Q: What does HSE06 give for Nb₇Cu₃O₁₉ [P6₃/m, No. 176]?
A: The computed band gap is 1.70 eV.

As measured, GaAs (zinc-blende, F-43m) has a surface energy of 0.86 J/m² ((110) face).
Task: estimate the r²SCAN+rVV10 result for 4H-GaAs.
Answer: area-weighted mean surface energy from the Wulff construction 0.87 J/m^2 and Wulff shape flatness 1

Q: What does r²SCAN give for NiCoSb₂ [P-3m1, No. 164]?
A: The formation energy per atom is -0.14 eV atom⁻¹.

Task: estimate the r²SCAN result for the (100) surface of Ra2CeOsO6 [Fm-3m] (on: cation).
Answer: CO adsorption energy at a metal or metalloid cation site -1.97 eV, H₂O adsorption energy at a metal or metalloid cation site -0.79 eV and cation-site adsorption energy of CO relative to that of H₂O -1.18 eV

Task: estimate the r²SCAN+U result for V₃Ca₅O₁₃ [P6₃/m, No. 176].
Answer: mean atomic volume 13.8 Å3/atom

Q: What does r²SCAN give for the (001) surface of Hf12Re5Os4Au5 [C2/m] (remark: on the HfAu side of (001), next to Hf)?
A: The r2SCAN dissociative adsorption energy of H₂O (adjacent fragments) is -2.36 eV.

Task: estimate the r²SCAN result for Nd2PdO4 [Cmce] (remark: 4f moments left out).
Answer: net magnetic moment μ 0.00 μB per atom

Q: What does r²SCAN give for MgBi₄O₉ [P2/c, No. 13]?
A: The position of the hole polaron level relative to the valence band edge is 0.75 eV and the self-trapping energy for holes is 0.26 eV.

Q: What does EOM-CCSD give for LiNaO [P4/nmm, No. 129]?
A: The EOM-CCSD average energy of the F-centre absorption band is 4.44 eV, the lowest F-center absorption energy (EOM-CCSD) is 4.15 eV and the energy splitting ΔE of the F center's optical absorption band in EOM-CCSD is 0.43 eV.

Task: estimate the HSE06 result for Ti₂CaO₅ [Pbam, No. 55].
Answer: net magnetic moment μ 0.00 μB per atom

Q: What does r²SCAN give for interstitial H in BeCN2 [Pna21]?
A: The Δμ_tot of the cell upon incorporation of a single H atom is 1 Bohr magnetons.

Q: What does r²SCAN give for HgPt₂Fe [P4/mmm, No. 123]?
A: The mean atomic volume is 15.9 Å3/atom.

Task: estimate the r²SCAN result for Ta4C3 [Pm-3m].
Answer: elastic shear modulus 148 GPa and Young's modulus 383 GPa

Task: estimate the r²SCAN+rVV10 result for TlKTe₂ [I4/mcm, No. 140].
Answer: net magnetic moment μ 0.00 μB per atom

Task: estimate the r²SCAN+rVV10 result for Hf₁₂Ta₂CdGa₄C₈Bi₄ [P2/m, No. 10] (remark: with spin-orbit coupling).
Answer: energy relative to competing phases 52 meV per atom

Task: estimate the r²SCAN result for BaZnSiO4 [P63].
Answer: mean atomic volume 14.9 Å3/atom

Task: estimate the r²SCAN result for BaFeN2 [Cmce].
Answer: K0 88 GPa

Task: estimate the r²SCAN result for MnU2N4 [I4/mmm] (remark: the magnetic order is undecided).
Answer: max. atomic moment 2.40 Bohr magnetons, saturation magnetization 0.00 T and magnitude of the spin polarization at the Fermi level 0.00 %

Task: estimate the r²SCAN+rVV10 result for Cd₁₆TeS₁₅ [Im-3m, No. 229].
Answer: net magnetic moment μ 0.00 μB per atom

Q: What does r²SCAN+rVV10 give for Ba₃PS [P3m1, No. 156]?
A: The K0 is 17 GPa.

Q: What does r²SCAN give for PtMnCa₂Si₂O₁₀ [P2/c, No. 13]?
A: The theoretical density is 5.04 g/cm3, the energy relative to competing phases is 32 meV per atom and the cohesive energy is 5.69 eV atom⁻¹.

Task: estimate the HSE06 result for NbIO₆ [R-3, No. 148].
Answer: mean atomic volume 12.6 Å3/atom

Q: What does r²SCAN give for a (0001) slab of Ta₃Ti₁₇LiC₁₄O₁₀ [P-3m1, No. 164]?
A: The E_surf is 0.21 J/m^2.

Q: What does r²SCAN give for CoTiGe [Pnma, No. 62]?
A: The mean atomic volume is 13.7 Å3/atom.

Q: What does r²SCAN give for Rh₅Ag₁₈GdF₃₆ [P-1, No. 2] (remark: the magnetic order is undecided)?
A: The max. atomic moment is 6.83 Bohr magnetons, the saturation magnetization is 0.10 T and the FM stabilisation energy against the most favourable competing order is 0.0 meV per magnetic atom.

Task: estimate the r²SCAN result for BaPtAs [P213].
Answer: K0 77 GPa

Task: estimate the r²SCAN+U result for Ti4O5 [I4/m].
Answer: max. atomic moment 0.88 Bohr magnetons, saturation magnetization 0.00 T and FM stabilisation energy against the most favourable competing order -231 meV per magnetic atom

Q: What does r²SCAN give for V16N17 [P-6m2]?
A: The theoretical density is 6.24 g/cm3, the cohesive energy is 5.99 eV atom⁻¹ and the DOS at the Fermi level is 0.236 per eV per atom.

Task: estimate the r²SCAN+rVV10 result for a (10-10) slab of BiRh₂ [P6₃/mmc, No. 194] (remark: perhaps lowered by a distortion).
Answer: E_surf 1.28 J/m^2

Task: estimate the HSE06 result for Na2CrO4 [Fddd].
Answer: computed band gap 4.07 eV

Task: estimate the r²SCAN result for Pt₃Ge₂ [Pnma, No. 62].
Answer: formation energy per atom -0.44 eV atom⁻¹

Task: estimate the r²SCAN result for Ti₃Sc₂O₉ [C2/c, No. 15].
Answer: theoretical density 4.11 g/cm3, energy relative to competing phases 26 meV per atom and cohesive energy 6.90 eV atom⁻¹